First-principles data

Task: estimate the r2SCAN+rVV10 result for a cubic SrTiO3(100)/tetragonal BaO2(001) junction.
Answer: work per unit area to separate the interface into two free surfaces 1.47 J m⁻², shortest interatomic distance across the interface 2.05 Å and interface dipole (ID) 0.897 eV

Q: What does r2SCAN+rVV10 give for Fm-3m LiF(100) on I4/mmm Cs2HgO2(001)?
A: The work per unit area to separate the interface into two free surfaces is 0.205 J m⁻², the shortest interatomic distance across the interface is 3.20 Å and the interface dipole (ID) is 0.314 eV.

Q: What does r2SCAN+rVV10 give for a cubic LuPd(110)/hexagonal Cd(10-10) junction?
A: The work per unit area to separate the interface into two free surfaces is 1.96 J m⁻², the shortest interatomic distance across the interface is 2.76 Å and the contact potential V_c is -0.400 eV.

Task: estimate the r2SCAN+rVV10 result for an ε-GaSe(0001)/hexagonal WSe2(0001) junction.
Answer: work per unit area to separate the interface into two free surfaces 0.256 J m⁻², shortest interatomic distance across the interface 3.65 Å and interface dipole (ID) -0.00576 eV

Task: estimate the r2SCAN+rVV10 result for a cubic PbTe(110)/cubic Ge(110) junction, fit 2.
Answer: work per unit area to separate the interface into two free surfaces 0.895 J m⁻², shortest interatomic distance across the interface 2.65 Å and interface dipole (ID) -0.589 eV

Q: What does r2SCAN+rVV10 give for Fm-3m GdSb(100) on Fd-3m SrPd2(100)?
A: The work per unit area to separate the interface into two free surfaces is 1.68 J m⁻², the shortest interatomic distance across the interface is 2.60 Å and the contact potential V_c is 0.219 eV.

Q: What does r2SCAN+rVV10 give for Fm-3m BaTe(100) on Fm-3m PbTe(110), fit 2?
A: The work per unit area to separate the interface into two free surfaces is 0.425 J m⁻², the shortest interatomic distance across the interface is 3.21 Å and the interface dipole (ID) is -0.553 eV.

Q: What does r2SCAN+rVV10 give for a bcc W(111)/rhombohedral Bi(0001) junction?
A: The work per unit area to separate the interface into two free surfaces is 2.26 J m⁻², the shortest interatomic distance across the interface is 2.92 Å and the contact potential V_c is 0.121 eV.

Q: What does r2SCAN+rVV10 give for a PbFCl-type BaHCl(001)/orthorhombic In4Te3(010) junction?
A: The work per unit area to separate the interface into two free surfaces is 0.216 J m⁻², the shortest interatomic distance across the interface is 3.42 Å and the interface dipole (ID) is 0.106 eV.

Task: estimate the r2SCAN+rVV10 result for Ag(111) bonded to ZrO2(001) (baddeleyite type) (remark: this method failed a lab check: a work of adhesion's change between two substrates).
Answer: reversible work per unit area to separate the interface into two free surfaces 0.750 J m⁻², work of adhesion (capped at twice the metal surface energy) 0.751 J m⁻² and equilibrium contact angle 113 °
In experiments on Ag on ZrO2, the work of adhesion is 0.43 J/m² (liquid metal).

Task: estimate the r2SCAN+rVV10 result for P6/mmm TiB2(0001) on P63/mmc Ti(0001), fit 2.
Answer: work per unit area to separate the interface into two free surfaces 9.46 J m⁻², shortest interatomic distance across the interface 2.34 Å and contact potential V_c 1.65 eV

Task: estimate the r2SCAN+rVV10 result for a cubic YPt3(100)/cubic BaZrO3(100) junction (remark: this method failed a lab check: work of separation).
Answer: work per unit area to separate the interface into two free surfaces 2.28 J m⁻²

Task: estimate the r2SCAN+rVV10 result for a TiO2(101) (I4_1/amd)/orthorhombic Sr2SnS4(010) junction, fit 2.
Answer: work per unit area to separate the interface into two free surfaces 0.652 J m⁻², shortest interatomic distance across the interface 2.43 Å and interface dipole (ID) 1.13 eV

Q: What does r2SCAN+rVV10 give for a tetragonal Nb5Se4(100)/cubic ZnSe(110) junction (remark: this method failed a lab check: work of separation)?
A: The work per unit area to separate the interface into two free surfaces is 0.195 J m⁻².

Task: estimate the r2SCAN+rVV10 result for Pnma SnSe(100) on Fm-3m PbTe(111).
Answer: work per unit area to separate the interface into two free surfaces 0.387 J m⁻², shortest interatomic distance across the interface 3.41 Å and interface dipole (ID) -0.201 eV

Q: What does r2SCAN+rVV10 give for an anti-PbCl2-type Cs2S(100)/tetragonal HfO2(100) junction?
A: The work per unit area to separate the interface into two free surfaces is 0.657 J m⁻², the shortest interatomic distance across the interface is 2.68 Å and the interface dipole (ID) is -2.38 eV.

Task: estimate the r2SCAN+rVV10 result for Mo(110) bonded to rock salt-structured NbN(001).
Answer: reversible work per unit area to separate the interface into two free surfaces 3.30 J m⁻², work of adhesion (capped at twice the metal surface energy) 3.30 J m⁻², equilibrium contact angle 91.3 ° and interlayer distance at the interface 2.07 Å

Q: What does r2SCAN+rVV10 give for a fcc Rh(111)/hexagonal AlN(10-10) junction, fit 2 (remark: this method failed a lab check: work of separation)?
A: The work per unit area to separate the interface into two free surfaces is 2.65 J m⁻².

Task: estimate the r2SCAN+rVV10 result for an orthorhombic Ru4Si3(001)/rhombohedral InSe(0001) junction (remark: this method failed a lab check: work of separation).
Answer: work per unit area to separate the interface into two free surfaces 0.692 J m⁻²

Q: What does r2SCAN+rVV10 give for a hexagonal BN(0001)/hexagonal CdS(11-20) junction?
A: The work per unit area to separate the interface into two free surfaces is 0.249 J m⁻², the shortest interatomic distance across the interface is 3.25 Å and the interface dipole (ID) is -0.230 eV.

Q: What does r2SCAN+rVV10 give for a cubic InP(111)B/trigonal La2O2S(0001) junction?
A: The work per unit area to separate the interface into two free surfaces is 0.839 J m⁻², the shortest interatomic distance across the interface is 2.04 Å and the interface dipole (ID) is 0.590 eV.

Task: estimate the r2SCAN+rVV10 result for a tetragonal AgTcO4(001)/cubic Si(100) junction.
Answer: work per unit area to separate the interface into two free surfaces 2.57 J m⁻², shortest interatomic distance across the interface 1.62 Å and interface dipole (ID) 0.743 eV

Q: What does r2SCAN+rVV10 give for a cubic ZnS(110)/β-Ba2TiO4(10-1) junction?
A: The work per unit area to separate the interface into two free surfaces is 0.832 J m⁻², the shortest interatomic distance across the interface is 1.93 Å and the interface dipole (ID) is 1.55 eV.

Task: estimate the r2SCAN+rVV10 result for an orthorhombic Al2TiO5(010)/orthorhombic SrGd2O4(001) junction.
Answer: work per unit area to separate the interface into two free surfaces 2.00 J m⁻², shortest interatomic distance across the interface 1.81 Å and interface dipole (ID) 2.14 eV